{"compound": "Ti3ON", "space_group": "R3c", "method": "r2SCAN", "magnetic moment per atom [μ_B/atom]": 0.0}
{"compound": "Sr2Al2SiO7", "space_group": "#4", "method": "r2SCAN", "V/N [A^3/atom]": 13}
{"compound": "CaCdZn2Te4", "space_group": "#121", "method": "r²SCAN+rVV10", "modulus of elasticity in shear [GPa]": 9, "Young's modulus (Y) [GPa]": 26.4}
{"compound": "CsCo3O6", "space_group": "C2/m", "method": "r²SCAN+U", "enthalpy of formation [eV/atom]": -1.2}
{"compound": "MgVO3", "space_group": "#63", "system": "u: 9.0, double counting: following, kelvin: 600", "method": "r²SCAN+DMFT at 600 K with U = 9 eV, paramagnetic", "gap in the paramagnetic DMFT spectral function [eV]": 1.8, "largest long-time local moment (z component, paramagnetic DMFT) [Bohr magnetons]": 1.01, "largest equal-time local moment ⟨m_z²⟩^(1/2) from dynamical mean-field theory (DMFT) [Bohr magnetons]": 1.55}
{"compound": "Th2PdSi3", "space_group": "#69", "method": "derived from the RPA on the volume (on r²SCAN's orbitals)", "thorium mass per unit volume (RPA) [g/cm^3]": 6.22}
{"compound": "TmMn2O5", "space_group": "#55", "method": "r²SCAN+U", "enthalpy of formation [eV/atom]": -2.7}
{"compound": "Zr2CoCuSn2", "space_group": "P3m1", "method": "r2SCAN", "maximum on-site magnetic moment [Bohr magnetons]": 0.75, "saturation magnetic polarisation Js [T]": 0.00, "magnitude of the spin polarisation of the Fermi-level density of states [%]": 0.00, "E(lowest non-FM order) − E(FM) [meV per magnetic atom]": -7}
{"compound": "FeNiPt6", "space_group": "#123", "system": "(111) slab", "method": "r2SCAN", "surface energy [J/m²]": 2.0}
{"compound": "Co3Al2Sn2", "space_group": "#71", "system": "(114) slab", "method": "r2SCAN", "surface energy [J/m²]": 1.3}
{"compound": "HZO", "space_group": "#4", "system": "(11-1) slab", "method": "r2SCAN", "surface energy [J/m²]": 1.4}
{"compound": "copper metasilicate", "space_group": "#51", "method": "r²SCAN+U", "enthalpy of formation [eV/atom]": -2.2}
{"compound": "AgTe5", "space_group": "Cmcm", "system": "(001) surface", "method": "r²SCAN+rVV10", "work function φ [eV]": 5.0}
{"compound": "magnesium sulphide", "space_group": "#216", "method": "derived from ABINIT (r²SCAN) and from the RPA on formation and cohesion (on r²SCAN's orbitals)", "formation energy difference (RPA − DFT) [eV/atom]": -0.07}
{"compound": "SiPN3", "space_group": "#4", "method": "AFQMC on cohesion (with the RPA's size correction)", "E_coh (AFQMC) [eV/atom]": 5.349, "ratio of the correlation contribution to the total cohesive energy [%]": 44}
{"compound": "MnCoSi2", "space_group": "P21", "system": "(001) surface", "method": "r2SCAN", "surface energy [J/m²]": 2.0}